Relaxed structures from a DFT study of these cases:
- bis(1-dimethylamino-2-propoxo)nickel adsorbed on a full inhibitor layer of (dimethylamino)trimethylsilane (bound by SiMe3(NMe2) + H* → SiC3H9* + C2H7N; 0.7 per nm²) on methylated amorphous SiO2 (a model of SiOCH), with 2.8 Si-CH3 and 1.4 OH per nm²
- the reaction O-H* + Ni(dmap)2 → O-Ni(dmap)* + Hdmap (Ni(dmap)2 = bis(1-dimethylamino-2-propoxo)nickel) at a full inhibitor layer of (dimethylamino)trimethylsilane (bound by SiMe3(NMe2) + H* → SiC3H9* + C2H7N; 0.7 per nm²) on methylated amorphous SiO2 (a model of SiOCH), with 2.8 Si-CH3 and 1.4 OH per nm²
- the reaction O-[C3H9Si]* + Ni(dmap)2 → O-Ni(dmap)* + [C3H9Si]dmap (Ni(dmap)2 = bis(1-dimethylamino-2-propoxo)nickel) at a full inhibitor layer of (dimethylamino)trimethylsilane (bound by SiMe3(NMe2) + H* → SiC3H9* + C2H7N; 0.7 per nm²) on methylated amorphous SiO2 (a model of SiOCH), with 2.8 Si-CH3 and 1.4 OH per nm²

They can include metastable forms and reference structures, such as a clean host or a free molecule. Learned potentials proposed many of the starting structures, and made any amorphous part.

A slab (C12H39NNiO57Si30, net moment 2 μB), relaxed in r2SCAN+rVV10 with the first 34 atoms held:
140
Lattice="12.0481 0 0 -0.1842 12.0409 0 0 0 30" pbc="T T F"
H 6.495 8.504 6
H 1.397 2.37 6.221
H 5.891 4.253 6.189
H 11.44 11.547 6.235
O 0.269 11.591 6.618
O 0.771 2.226 6.933
O 8.161 3.645 7.092
H 10.633 4.226 7.212
Si 6.606 3.958 7.436
Si 6.571 8.685 7.449
Si 0.771 0.764 7.654
O 7.192 10.182 7.744
H 2.94 4.14 7.884
Si 9.444 3.98 8.027
O 5.941 2.668 8.148
O 7.549 7.546 8.092
O 5.076 8.57 8.086
O 2.237 0.405 8.21
O 6.488 5.182 8.481
O 9.145 0.083 8.704
O 11.695 0.874 8.784
O 9.067 5.368 8.81
O 3.884 10.753 8.875
O 9.703 2.679 8.951
Si 7.654 6.183 8.968
Si 7.948 10.878 9.001
Si 3.326 0.06 9.346
Si 10.2 1.178 9.301
Si 4.285 9.267 9.312
O 8.806 9.659 9.647
O 2.968 8.441 9.835
O 6.863 11.426 10.101
O 5.329 9.28 10.562
O 2.308 11.819 10.685
Si 3.027 4.284 9.32
O 3.064 5.881 9.442
O 4.475 1.158 9.663
Si 5.367 2.51 9.661
O 4.383 3.734 9.997
O 1.81 3.558 10.112
O 7.325 6.375 10.547
Si 2.871 7.011 10.544
O 6.548 2.647 10.766
O 10.362 1.102 10.903
O 1.402 6.751 11.189
Si 9.18 9.478 11.211
O 10.655 10.008 11.529
Si 1.329 3.282 11.636
O 11.761 3.273 11.554
O 4.126 7.039 11.585
O 9.015 7.945 11.627
O 9.064 3.201 11.732
Si 7.094 11.502 11.733
Si 10.464 2.378 11.906
Si 4.997 8.389 11.921
O 7.951 0.89 12.004
Si 7.626 2.468 11.96
Si 7.714 7.038 11.969
Si 1.968 0.259 12.122
O 8.148 10.348 12.1
O 1.958 1.892 12.216
O 0.285 11.791 12.342
O 6.43 7.923 12.498
O 1.8 4.549 12.571
Si 1.195 6.069 12.642
Si 11.386 10.596 12.839
O 5.909 11.355 12.841
O 4.068 9.234 12.941
O 11.745 5.981 13.245
O 8.132 6.066 13.18
O 2.672 11.532 13.23
O 10.699 1.867 13.412
O 7.122 2.864 13.446
O 0.161 9.329 13.43
O 1.931 7.154 13.62
O 10.376 11.28 13.919
H 10.077 8.351 13.959
Si 3.322 10.245 13.969
H 8.463 9.026 14.065
H 4.599 6.333 14.313
Si 1.09 8.366 14.347
Si 10.231 0.744 14.477
C 9.162 8.354 14.548
Si 5.849 11.455 14.509
H 3.55 4.939 14.641
O 8.649 0.965 14.708
H 5.324 4.77 14.715
Si 8.595 6.606 14.688
Si 7.37 1.985 14.817
O 6.09 0.983 14.939
C 4.486 5.436 14.92
Si 11.529 6.041 14.891
O 2.244 9.394 14.863
O 4.4 10.871 14.972
O 9.963 5.816 15.163
H 8.065 10.636 15.345
O 0.101 7.534 15.35
H 6.802 9.387 15.385
H 1.927 0.33 15.455
H 11.978 3.725 15.482
H 1.442 4.638 15.451
H 9.406 8.755 15.534
C 7.012 10.451 15.509
C 0.392 4.682 15.741
O 7.449 6.311 15.741
O 11.005 1.003 15.851
H 3.599 7.623 15.875
H 7.024 4.002 16.205
H 1.9 1.886 16.278
C 7.611 3.087 16.26
H 8.657 3.405 16.289
N 4.488 5.806 16.343
C 1.737 0.813 16.416
H 11.701 10.129 16.372
H 6.769 10.702 16.547
H 2.475 6.461 16.615
C 3.497 6.86 16.65
H 0.34 4.802 16.826
H 4.988 3.844 16.909
Ni 6.178 6.823 16.881
Si 0.008 0.478 17.013
H 3.258 4.223 17.029
H 2.491 0.445 17.117
H 7.393 2.562 17.192
C 4.271 4.616 17.18
C 11.575 10.703 17.293
H 3.368 9.521 17.403
H 10.558 10.524 17.652
C 3.826 7.504 17.995
H 0.22 10.297 18.033
O 5.213 7.731 18.062
H 1.984 8.635 18.072
H 4.403 4.87 18.231
C 3.06 8.805 18.167
H 11.796 2.529 18.363
C 11.682 1.458 18.549
H 3.539 6.82 18.811
H 10.658 1.286 18.887
H 3.262 9.23 19.151
H 0.306 1.188 19.366

A slab (C7H28O56Si30), relaxed in r2SCAN+rVV10 with the first 34 atoms held:
121
Lattice="12.0481 0 0 -0.1842 12.0409 0 0 0 27.5" pbc="T T F"
H 6.495 8.504 6
H 1.397 2.37 6.221
H 5.891 4.253 6.189
H 11.44 11.547 6.235
O 0.269 11.591 6.618
O 0.771 2.226 6.933
O 8.161 3.645 7.092
H 10.633 4.226 7.212
Si 6.606 3.958 7.436
Si 6.571 8.685 7.449
Si 0.771 0.764 7.654
O 7.192 10.182 7.743
H 2.94 4.14 7.884
Si 9.444 3.98 8.027
O 5.941 2.668 8.148
O 7.549 7.546 8.092
O 5.076 8.57 8.086
O 2.237 0.405 8.21
O 6.488 5.182 8.481
O 9.145 0.083 8.704
O 11.695 0.874 8.784
O 9.067 5.368 8.81
O 3.884 10.753 8.875
O 9.703 2.679 8.951
Si 7.654 6.183 8.968
Si 7.948 10.878 9
Si 3.326 0.06 9.347
Si 10.2 1.178 9.301
Si 4.285 9.267 9.312
O 8.806 9.659 9.647
O 2.968 8.441 9.835
O 6.863 11.426 10.101
O 5.329 9.28 10.562
O 2.308 11.819 10.685
Si 3.015 4.299 9.332
O 3.012 5.893 9.469
O 4.474 1.164 9.664
Si 5.368 2.515 9.67
O 4.383 3.745 9.99
O 1.802 3.603 10.156
O 7.304 6.467 10.515
Si 2.85 7.024 10.581
O 6.539 2.633 10.81
O 10.325 1.085 10.904
Si 9.202 9.482 11.212
O 1.41 6.791 11.294
O 10.681 10.029 11.474
O 11.73 3.253 11.551
O 4.136 7.032 11.583
Si 1.3 3.315 11.672
O 9.019 7.968 11.72
Si 7.092 11.468 11.714
Si 10.471 2.323 11.938
O 9.047 3.151 11.88
Si 4.97 8.401 11.917
Si 7.58 2.414 12.038
Si 7.673 7.093 11.95
Si 2.005 0.296 12.13
O 7.932 0.848 12.056
O 8.176 10.352 12.096
O 1.974 1.93 12.216
O 0.314 11.839 12.332
O 6.409 7.968 12.518
O 1.682 4.574 12.653
O 5.863 11.271 12.745
Si 1.155 6.122 12.757
Si 11.436 10.606 12.778
O 3.978 9.25 12.866
O 7.993 5.96 13.03
O 0.291 9.359 13.267
O 2.736 11.616 13.258
O 10.77 1.804 13.427
O 11.693 6.134 13.356
O 7.074 2.759 13.54
H 9.219 3.893 13.734
O 1.928 7.169 13.748
O 10.407 11.229 13.881
Si 3.356 10.28 13.953
Si 1.134 8.483 14.339
Si 5.96 11.255 14.412
Si 10.32 0.684 14.51
O 9.183 4.287 14.616
Si 8.497 5.772 14.568
H 8.262 10.354 14.668
O 8.763 0.985 14.808
H 7.018 9.116 14.766
O 6.212 0.737 14.933
Si 7.382 1.857 14.904
Si 11.286 6.505 14.929
O 9.694 6.825 14.943
O 2.265 9.501 14.877
O 4.526 10.72 14.95
C 7.269 10.138 15.051
H 2.176 1.133 15.189
H 6.231 5.443 15.43
O 0.047 7.877 15.372
H 1.491 2.728 15.503
C 7.098 6.035 15.728
H 6.808 7.087 15.71
H 11.414 4.201 15.766
O 11.152 0.837 15.856
C 1.792 1.789 15.973
H 0.85 5.114 16.12
C 11.808 5.167 16.077
H 7.288 10.195 16.141
C 7.276 2.757 16.499
H 2.625 2.004 16.647
H 6.367 3.354 16.566
H 8.137 3.392 16.684
H 1.064 10.721 16.695
H 7.358 5.781 16.756
Si 0.382 0.994 16.89
H 11.452 5.38 17.088
H 7.228 1.996 17.281
C 0.671 11.344 17.499
H 11.863 10.827 17.938
H 11.513 3.028 17.972
C 11.848 2.047 18.31
H 1.448 11.414 18.264
H 11.014 1.567 18.828
H 0.6 2.199 19.038

A slab (C7H28O56Si30), relaxed in r2SCAN+rVV10 with the first 34 atoms held:
121
Lattice="12.0481 0 0 -0.1842 12.0409 0 0 0 27.5" pbc="T T F"
H 6.495 8.504 6
H 1.397 2.37 6.221
H 5.891 4.253 6.189
H 11.44 11.547 6.235
O 0.269 11.591 6.618
O 0.771 2.226 6.933
O 8.161 3.645 7.092
H 10.633 4.226 7.212
Si 6.606 3.958 7.436
Si 6.571 8.685 7.449
Si 0.771 0.764 7.654
O 7.192 10.182 7.743
H 2.94 4.14 7.884
Si 9.444 3.98 8.027
O 5.941 2.668 8.148
O 7.549 7.546 8.092
O 5.076 8.57 8.086
O 2.237 0.405 8.21
O 6.488 5.182 8.481
O 9.145 0.083 8.704
O 11.695 0.874 8.784
O 9.067 5.368 8.81
O 3.884 10.753 8.875
O 9.703 2.679 8.951
Si 7.654 6.183 8.968
Si 7.948 10.878 9
Si 3.326 0.06 9.347
Si 10.2 1.178 9.301
Si 4.285 9.267 9.312
O 8.806 9.659 9.647
O 2.968 8.441 9.835
O 6.863 11.426 10.101
O 5.329 9.28 10.562
O 2.308 11.819 10.685
Si 3.015 4.298 9.33
O 3.013 5.893 9.466
O 4.473 1.164 9.663
Si 5.367 2.515 9.67
O 4.383 3.745 9.99
O 1.801 3.598 10.15
O 7.305 6.466 10.515
Si 2.851 7.022 10.578
O 6.539 2.633 10.806
O 10.324 1.086 10.904
Si 9.2 9.484 11.215
O 1.408 6.79 11.286
O 11.728 3.254 11.544
O 10.675 10.035 11.488
O 4.135 7.032 11.582
Si 1.298 3.313 11.665
O 9.019 7.97 11.72
Si 7.089 11.469 11.715
Si 10.469 2.326 11.935
O 9.043 3.152 11.877
Si 4.97 8.4 11.917
Si 7.577 2.414 12.036
Si 7.675 7.092 11.95
Si 2.005 0.292 12.131
O 7.93 0.849 12.054
O 8.17 10.352 12.098
O 1.969 1.927 12.214
O 0.314 11.835 12.335
O 6.409 7.964 12.518
O 1.685 4.571 12.644
Si 1.157 6.118 12.748
O 5.859 11.274 12.746
Si 11.433 10.609 12.792
O 3.979 9.246 12.869
O 8.003 5.961 13.03
O 11.695 6.129 13.347
O 0.279 9.356 13.283
O 2.734 11.611 13.258
O 10.771 1.809 13.422
O 7.062 2.761 13.535
H 9.208 3.884 13.73
O 1.931 7.165 13.738
O 10.416 11.24 13.902
Si 3.354 10.277 13.955
Si 1.134 8.473 14.34
Si 5.956 11.256 14.413
Si 10.314 0.701 14.514
O 9.174 4.275 14.614
Si 8.502 5.765 14.57
H 7.046 9.122 14.701
H 8.267 10.386 14.732
O 8.754 0.993 14.796
O 6.206 0.738 14.934
Si 7.372 1.863 14.901
Si 11.299 6.479 14.927
O 2.266 9.491 14.877
H 1.641 1.786 14.987
O 9.708 6.802 14.956
O 4.522 10.72 14.952
C 7.26 10.133 15.052
H 6.232 5.448 15.427
O 0.06 7.85 15.377
H 11.427 4.164 15.741
C 7.098 6.043 15.72
H 6.809 7.096 15.681
O 11.129 0.896 15.865
H 2.706 0.871 16.049
C 1.863 1.566 16.035
C 11.839 5.124 16.049
H 0.882 5.059 16.05
H 7.224 10.132 16.144
H 2.197 2.5 16.493
C 7.266 2.764 16.494
H 6.362 3.371 16.555
H 0.708 10.515 16.593
H 8.133 3.39 16.685
H 7.354 5.808 16.753
Si 0.361 0.871 16.908
H 11.52 5.33 17.073
H 7.204 2.004 17.277
C 0.449 11.152 17.44
H 11.604 10.735 17.911
H 11.725 2.952 18.056
H 1.272 11.084 18.156
C 11.923 1.923 18.364
H 11.023 1.535 18.846
H 0.671 1.948 19.113

A slab (C17H52N2NiO58Si30), relaxed in r2SCAN+rVV10 with the first 34 atoms held:
160
Lattice="12.0481 0 0 -0.1842 12.0409 0 0 0 30" pbc="T T F"
H 6.495 8.504 6
H 1.397 2.37 6.221
H 5.891 4.253 6.189
H 11.44 11.547 6.236
O 0.269 11.591 6.618
O 0.771 2.226 6.933
O 8.161 3.645 7.092
H 10.633 4.226 7.212
Si 6.606 3.958 7.436
Si 6.571 8.685 7.449
Si 0.771 0.764 7.654
O 7.192 10.182 7.744
H 2.94 4.14 7.884
Si 9.444 3.98 8.027
O 5.941 2.668 8.148
O 7.549 7.546 8.092
O 5.076 8.57 8.086
O 2.237 0.405 8.21
O 6.488 5.182 8.481
O 9.145 0.083 8.704
O 11.695 0.874 8.784
O 9.067 5.368 8.81
O 3.884 10.753 8.875
O 9.703 2.679 8.951
Si 7.654 6.183 8.968
Si 7.948 10.878 9.001
Si 3.326 0.06 9.346
Si 10.2 1.178 9.301
Si 4.285 9.267 9.312
O 8.806 9.659 9.647
O 2.968 8.441 9.835
O 6.863 11.426 10.101
O 5.329 9.28 10.562
O 2.308 11.819 10.685
Si 3.021 4.289 9.33
O 3.069 5.888 9.428
O 4.481 1.153 9.662
Si 5.372 2.505 9.665
O 4.377 3.721 10.003
O 1.792 3.628 10.163
O 7.312 6.463 10.517
Si 2.872 7.007 10.542
O 6.572 2.621 10.765
O 10.317 1.081 10.915
O 1.409 6.757 11.195
Si 9.194 9.493 11.218
O 10.655 10.075 11.495
O 11.74 3.197 11.602
O 4.141 7.017 11.566
Si 1.306 3.307 11.68
O 9.027 7.975 11.723
Si 7.073 11.462 11.712
O 9.059 3.124 11.923
Si 7.685 7.092 11.948
Si 4.972 8.386 11.908
Si 10.477 2.275 12.01
Si 7.581 2.407 12.017
Si 2.001 0.299 12.131
O 7.909 0.836 12.084
O 8.14 10.333 12.1
O 2.018 1.936 12.213
O 0.295 11.887 12.344
O 6.41 7.95 12.516
O 1.667 4.587 12.646
Si 1.134 6.134 12.665
O 5.818 11.256 12.707
Si 11.379 10.686 12.806
O 3.977 9.221 12.863
O 8.023 5.963 13.031
O 11.65 6.188 13.211
O 2.72 11.584 13.243
O 0.224 9.434 13.323
O 10.748 1.812 13.529
O 6.991 2.795 13.473
O 1.893 7.201 13.643
H 9.153 3.839 13.816
Si 3.344 10.256 13.938
O 10.33 11.303 13.884
Si 1.11 8.493 14.292
Si 5.919 11.257 14.368
Si 8.486 5.777 14.579
H 7.087 9.165 14.593
Si 10.264 0.722 14.673
O 9.085 4.26 14.685
H 8.243 10.479 14.746
Si 11.324 6.456 14.816
O 6.136 0.745 14.858
O 8.678 1.117 14.857
Si 7.261 1.915 14.855
O 2.263 9.465 14.862
O 4.507 10.698 14.94
O 9.74 6.76 14.964
C 7.239 10.162 15.008
H 3.009 1.813 15.158
O 0.065 7.814 15.327
H 11.693 4.098 15.387
H 6.193 5.636 15.448
H 6.877 7.253 15.617
H 1.945 0.539 15.75
H 1.354 2.187 15.665
H 1.064 5.106 15.708
C 7.096 6.187 15.711
C -0.026 5.06 15.779
H 10.28 10.154 15.805
C 2.233 1.581 15.895
O 11.009 0.723 16.056
H 5.791 3.275 16.137
H 7.143 10.105 16.095
H 0.423 10.884 16.192
C 6.802 2.909 16.329
H 10.409 2.915 16.461
H 7.439 3.755 16.547
H 3.954 3.976 16.808
H 11.755 5.127 16.833
H 7.331 5.993 16.759
C 10.146 9.823 16.828
H 10.319 8.744 16.874
H 5.04 0.706 17.045
H 0.736 9.397 17.138
H 6.741 2.265 17.208
H 9.133 10.044 17.158
C 0.415 10.44 17.184
H 8.937 2.44 17.297
C 9.883 2.956 17.402
Si 2.925 1.87 17.602
H 0.358 2.985 17.574
C 3.403 3.683 17.705
H 9.701 4.002 17.684
H 2.518 4.324 17.746
N 11.088 10.525 17.714
H 1.087 11.008 17.828
Ni 10.916 0.379 17.944
C 4.352 0.713 17.89
H 3.783 11.737 18.003
N 10.657 2.274 18.447
C 11.978 2.942 18.575
H 4.026 3.913 18.571
H 4.901 0.965 18.8
O 1.865 1.465 18.812
H 11.792 3.976 18.905
H 11.619 8.965 19.056
C 11.022 9.886 19.059
H 9.977 9.636 19.252
C 0.91 2.243 19.525
H 8.956 1.915 19.631
O 10.882 0.025 19.725
C 9.902 2.446 19.71
H 9.716 3.515 19.863
H 2.066 4.045 19.964
H 0.479 11.123 19.962
H 0.342 1.518 20.11
C 11.442 10.931 20.059
H 10.452 2.03 20.544
C 1.576 3.221 20.483
H 2.32 2.698 21.086
H 0.825 3.643 21.154
C 11.149 10.524 21.492
H 10.081 10.329 21.613
H 11.71 9.629 21.774
H 11.427 11.331 22.172

A slab (C9H31NNiO57Si29), relaxed in r2SCAN+rVV10 with the first 34 atoms held:
128
Lattice="12.0481 0 0 -0.1842 12.0409 0 0 0 30" pbc="T T F"
H 6.495 8.504 6
H 1.397 2.37 6.221
H 5.891 4.253 6.189
H 11.44 11.547 6.235
O 0.269 11.591 6.618
O 0.771 2.226 6.933
O 8.161 3.645 7.092
H 10.633 4.226 7.212
Si 6.606 3.958 7.436
Si 6.571 8.685 7.449
Si 0.771 0.764 7.654
O 7.192 10.182 7.744
H 2.94 4.14 7.884
Si 9.444 3.98 8.027
O 5.941 2.668 8.148
O 7.549 7.546 8.092
O 5.076 8.57 8.086
O 2.237 0.405 8.21
O 6.488 5.182 8.481
O 9.145 0.083 8.704
O 11.695 0.874 8.784
O 9.067 5.368 8.81
O 3.884 10.753 8.875
O 9.703 2.679 8.951
Si 7.654 6.183 8.968
Si 7.948 10.878 9.001
Si 3.326 0.06 9.346
Si 10.2 1.178 9.301
Si 4.285 9.267 9.312
O 8.806 9.659 9.647
O 2.968 8.441 9.835
O 6.863 11.426 10.101
O 5.329 9.28 10.562
O 2.308 11.819 10.685
Si 3.018 4.299 9.332
O 3.015 5.893 9.469
O 4.471 1.163 9.659
Si 5.366 2.511 9.67
O 4.386 3.744 9.991
O 1.803 3.606 10.156
O 7.309 6.458 10.519
Si 2.848 7.024 10.58
O 6.528 2.602 10.819
O 10.326 1.09 10.905
Si 9.208 9.478 11.207
O 1.403 6.794 11.284
O 10.692 10.023 11.451
O 11.729 3.258 11.551
O 4.131 7.033 11.585
Si 1.301 3.322 11.672
O 9.024 7.965 11.717
Si 7.095 11.461 11.716
O 9.029 3.164 11.828
Si 10.453 2.347 11.918
Si 4.966 8.402 11.918
Si 7.586 2.404 12.036
Si 7.678 7.091 11.952
Si 2.01 0.301 12.132
O 7.941 0.836 12.097
O 8.179 10.343 12.09
O 1.975 1.937 12.216
O 0.315 11.85 12.332
O 6.407 7.961 12.514
O 1.679 4.585 12.649
O 5.857 11.251 12.729
Si 1.15 6.133 12.751
Si 11.416 10.628 12.761
O 3.97 9.246 12.868
O 8.01 5.973 13.046
O 0.241 9.382 13.31
O 2.74 11.621 13.258
O 10.687 1.863 13.43
O 11.691 6.137 13.361
O 7.117 2.765 13.546
O 1.914 7.193 13.735
O 10.341 11.281 13.796
H 9.195 3.883 13.85
Si 3.354 10.284 13.956
Si 1.12 8.499 14.346
Si 5.967 11.238 14.398
Si 10.353 0.713 14.513
Si 8.487 5.815 14.597
H 7.106 9.124 14.576
O 9.126 4.314 14.71
H 8.287 10.416 14.744
O 6.216 0.729 14.883
Si 7.323 1.897 14.946
Si 11.3 6.491 14.941
O 2.256 9.513 14.88
O 4.535 10.705 14.947
O 8.778 1.059 15.025
O 9.713 6.837 14.968
C 7.277 10.111 15.008
H 6.184 5.649 15.418
O 0.063 7.863 15.396
H 11.456 4.164 15.737
C 7.088 6.169 15.733
H 6.881 7.241 15.72
O 11.087 0.78 15.912
H 0.874 5.095 16.102
C 11.83 5.134 16.063
H 7.199 10.063 16.095
H 6.165 3.518 16.341
C 7.035 2.873 16.465
H 7.893 3.478 16.744
Ni 9.474 0.351 16.779
H 7.312 5.885 16.762
H 10.59 9.803 16.968
H 11.471 5.314 17.079
H -0.157 11 17.1
H 6.833 2.148 17.255
O 7.886 0.046 17.568
C 11.109 10.479 17.646
N 10.15 11.475 18.175
H 11.761 0.95 18.372
H 8.834 9.866 18.416
H 11.535 9.908 18.478
H 6.407 10.094 18.747
C 9.066 10.791 18.948
C 7.844 11.688 18.902
C 11.057 0.417 19.008
H 5.731 11.638 19.271
H 10.349 1.121 19.44
C 6.589 10.972 19.37
H 8.196 0.52 19.563
H 11.407 11.938 19.811
H 9.427 10.547 19.955
H 6.67 10.66 20.414

A molecule (C8H21NOSi), relaxed in r2SCAN+rVV10:
32
C8H21NOSi
Si 1.256 -1.163 0.447
C 0.058 -2.134 1.502
H 0.487 -3.103 1.768
H -0.182 -1.619 2.435
H -0.88 -2.323 0.973
C 1.669 -2.087 -1.115
H 2.223 -3.003 -0.9
H 2.284 -1.472 -1.775
H 0.765 -2.36 -1.663
C 2.823 -0.833 1.409
H 3.503 -0.201 0.835
H 3.346 -1.767 1.63
H 2.627 -0.332 2.359
O 0.561 0.253 -0.047
C -0.419 1.013 0.649
C 0.202 1.774 1.81
C -1.073 1.977 -0.342
N -1.779 1.417 -1.478
C -0.948 0.921 -2.56
C -2.817 0.478 -1.12
H -1.189 0.333 1.04
H 1.003 2.421 1.446
H -0.544 2.39 2.315
H 0.625 1.089 2.546
H -0.296 2.648 -0.724
H -1.785 2.59 0.225
H -0.47 -0.045 -2.344
H -0.161 1.643 -2.777
H -1.566 0.807 -3.454
H -3.452 0.904 -0.34
H -3.44 0.276 -1.994
H -2.431 -0.492 -0.758

A molecule (C8H21NOSi), relaxed in r2SCAN+rVV10:
32
C8H21NOSi
Si 0.581 1.657 0.263
C 1.508 2.961 1.223
H 2.556 2.684 1.357
H 1.476 3.929 0.718
H 1.072 3.09 2.216
C 1.413 1.362 -1.382
H 1.5 2.305 -1.928
H 0.843 0.671 -2.004
H 2.424 0.963 -1.261
C -1.175 2.237 0.015
H -1.193 3.226 -0.451
H -1.697 2.314 0.971
H -1.729 1.547 -0.622
O 0.652 0.312 1.221
C 0.782 -1.051 0.856
C 1.406 -1.791 2.024
C -0.582 -1.633 0.504
N -1.107 -1.114 -0.751
C -0.537 -1.806 -1.892
C -2.556 -1.183 -0.794
H 1.446 -1.132 -0.016
H 0.745 -1.745 2.892
H 1.583 -2.838 1.775
H 2.355 -1.329 2.296
H -1.264 -1.35 1.311
H -0.527 -2.738 0.49
H -0.826 -2.873 -1.92
H 0.552 -1.753 -1.867
H -0.876 -1.337 -2.817
H -2.978 -0.611 0.033
H -2.916 -0.752 -1.73
H -2.934 -2.219 -0.73
